Computed values

Formula, Symmetry, Functional, Tc (μ* = 0.10) [K], Tc (μ* = 0.16) [K]
Rh2Ga9, Pc, DFT-PBEsol, 1.7, 0.58